First-principles data

[optB88-vdW] AgAu [R-3m], substitutional Cu on the Ag site (Cu_{Ag}), 1 out of 16: density of states N(E) averaged over approximately E_F ± 0.4 eV = 0.264 states/eV per atom
[MACE-MPA-0 (machine-learned potential)] CdZnAl4O8 [Cm], neutral O-site vacancy (V_{O}) (site 8 of 8), pure-element reservoirs, 28-atom supercell: defect formation energy = 3.03 eV